Simulation summary

| formula | symmetry | method | net magnetic moment μ [μ_B/atom] |
|---|---|---|---|
| C3H8CoN2O6 | #19 | r2SCAN+U+rVV10 | 0.00 |
| CuMg2(PO4)2 | #2 | r²SCAN | 0.08 |
| Ti3V3Sn2 | R32 | r²SCAN | 0.00 |
| Ni7Si (nickel silicide) | #225 | r²SCAN | 0.46 |
| Ba6As2PTe | P21/c | r2SCAN+rVV10 | 0.10 |
| Ti2CoAs | P21/m | r²SCAN | 0.00 |
| Cr3Mn2Ga2 intermetallic | #166 | r²SCAN | 0.00 |
| K2Ca2NpO6 (potassium calcium neptunium oxide) | #12 | r2SCAN+U | 0.09 |
| La2MnCuAs2O2 | #115 | r²SCAN | 0.50 |
| Ba2In intermetallic | #62 | r²SCAN | 0.17 |
| K2NpGeTe4 | #10 | r2SCAN+rVV10 | 0.00 |
| Ba2MnInSe5 (barium manganese indium selenide) | #36 | r2SCAN+rVV10 | 0.44 |
| FeNi9Sb2 (iron nickel antimonide) | #123 | r²SCAN | 0.00 |
| LaMn2C2 | Fddd | r²SCAN | 0.00 |
| Cs2CdF5 (cesium cadmium fluoride) | #123 | r²SCAN | 0.12 |
| Cs4CrS4 (cesium chromium sulfide) | #137 | r2SCAN+rVV10 | 0.00 |
| MnNiCu2 | P4/mmm | r²SCAN | 1.19 |
| Ca5V3O12 (calcium vanadium oxide) | #62 | r2SCAN+U | 0.05 |
| Hf3Co4Si4 (hafnium cobalt silicide) | #71 | r²SCAN | 0.17 |
| V2Ru3Ge | Cmmm | r²SCAN | 0.11 |
| CePd2Ge (cerium palladium germanide) | #62 | r²SCAN | 0.26 |
| Nb2Se3 (niobium selenide) | #12 | r²SCAN | 0.02 |
| LaGdCu2O4 (lanthanum gadolinium copper oxide) | #164 | r²SCAN | 0.00 |
| BaMnIrP2 (barium manganese iridium phosphide) | #119 | r²SCAN | 0.00 |
| Pu2CS | #166 | r²SCAN | 0.00 |
| UCl3·6H2O | #13 | r2SCAN+rVV10 | 0.14 |
| Sc2CoAg intermetallic | #123 | r²SCAN | 0.00 |
| Ba3ScRu2O9 (barium scandium ruthenium oxide) | #164 | r²SCAN | 0.00 |
| Ti8Sn2Sb (titanium tin antimonide) | #12 | r²SCAN | 0.00 |
| Ba2SrCu intermetallic | #63 | r2SCAN+rVV10 | 0.07 |
| Ba3Fe2IrO9 (barium iron iridium oxide) | #164 | r2SCAN+U | 0.00 |
| Cu3InCr8S16 (copper indium chromium sulfide) | #160 | r²SCAN | 0.79 |